DFT results

CoNiCuAl3 in Pm, monoclinic, biaxially strained by -2.25% in the (010) plane by PBE -> net magnetic moment μ 0.10 μ_B/atom